Task: estimate the r2SCAN with HSE06 band edges result for Gd_Zr in zircon (ZrSiO₄) (remark: further charges may be stable).
Answer: ZPL position for electron capture by a center of charge 0 5.64 eV, lattice relaxation energy for electron capture by the 0 charge state 1.02 eV, mean phonon energy ħω for electron capture at q = 0 75 meV, lower bound to the Huang-Rhys S factor for electron capture at a centre in charge state 0 13.7, classical nonradiative multiphonon (NMP) barrier for electron capture in charge state 0 5.21 eV and PL peak position for radiative electron capture by the 0 charge state 4.62 eV

Q: What does r2SCAN+rVV10 with HSE06 band edges give for Mg_In in monoclinic AgZnInTe₃ (Cm) (at the chemical potential limit most favorable to the defect)?
A: The defect formation energy E^f for a mid-gap Fermi level is 0.07 eV.